First-principles data

Formula  System  Method  Remark  Result
O vacancy with added NH near the a-Al2O3/a-In3GaZn2O8 interface  0.4 Å from interface 1 on the amorphous In3GaZn2O8 side  HSE06  one site in one model; the passivant doesn't stay bonded at the defect; its depth differs with its charge; this method missed its lab check  isotropic N-14 hyperfine coupling of the atom with the most spin (charge state +5) 19.0 MHz
N_O near the SiO2/Al0.25Ga0.75N polar-face interfaces  1.1 Å into a-SiO2 from interface 1, where SiO2 meets the metal-polar (0001) face of Al0.25Ga0.75N, neighbours: 1 Al, 1 Si  HSE06  one site in one model; this method missed its lab check  isotropic N-14 hyperfine coupling of the atom with the most spin (charge state +2) 40.3 MHz
a Ga vacancy near the interface of pseudomorphic Al0.25Ga0.75N on GaN(0001)  1.0 Å into the GaN from interface 1, the Ga face, (0001), of GaN against Al0.25Ga0.75N, at a site bonded to 4 N  HSE06  one site in one model; the defect moves or rebonds away from this site; this method missed its lab check  isotropic N-14 hyperfine coupling of the atom with the most spin (charge state +2) 68.1 MHz